DFT results

titanite-type AlCaSiO$_4$F, O on the F site (O$_\text{F}$), under the most favorable growth conditions for the defect
functional: r2SCAN with HSE06 band edges
formation energy with Fermi level at valence band top (charge +1): 1.82 eV
formation energy with Fermi level at valence band top (charge 0): 1.50 eV
formation energy with Fermi level at valence band top (charge -1): 3.40 eV

monoclinic HfO$_2$ [P2$_1$/c, #14], C-on-Hf substitution (C$_\text{Hf}$), under the most favorable growth conditions for the defect
functional: r2SCAN with HSE06 band edges
formation energy with Fermi level at valence band top (charge +4): 1.53 eV
formation energy with Fermi level at valence band top (charge +3): 0.74 eV
formation energy with Fermi level at valence band top (charge +1): 1.19 eV
formation energy with Fermi level at valence band top (charge 0): 2.18 eV
formation energy with Fermi level at valence band top (charge -1): 6.55 eV
formation energy with Fermi level at valence band top (charge -2): 10.62 eV

wurtsalt ZnZrN2 [P3m1], N on Zn's site, in equilibrium with the phases into which the crystal would decompose
functional: r2SCAN with HSE06 band edges
formation energy with Fermi level at valence band top (charge +3): 0.49 eV

tetragonal AgBaSF [P4/nmm, #129], F on the S site (F$_\text{S}$), under the most favorable growth conditions for the defect
functional: r2SCAN with HSE06 band edges
remark: further charges may be stable
formation energy with Fermi level at valence band top (charge +1): 0.63 eV

Ba2InSbO6 [Fm-3m], Mg on In's site, in the growth that favours it most
functional: r2SCAN with HSE06 band edges
formation energy with Fermi level at valence band top (charge 0): 1.07 eV
formation energy with Fermi level at valence band top (charge -1): 1.81 eV

cristobalite-type GeO$_2$ [P4$_1$2$_1$2, #92], As-on-Ge substitution (As$_\text{Ge}$), under the most favorable growth conditions for the defect
functional: r2SCAN with HSE06 band edges
formation energy with Fermi level at valence band top (charge 0): 1.71 eV

Nb2OF8 [P2/c], interstitial F, in the growth that favours it most
functional: r2SCAN+rVV10 with HSE06 band edges
formation energy with Fermi level at valence band top (charge +1): 0.43 eV

V2O5 [Cmcm], Mo on V's site, in equilibrium with the phases into which the crystal would decompose
functional: r2SCAN+rVV10 with HSE06 band edges
remark: further charges may be stable
formation energy with Fermi level at valence band top (charge +1): -1.71 eV
formation energy with Fermi level at valence band top (charge 0): 1.14 eV
formation energy with Fermi level at valence band top (charge -1): 5.74 eV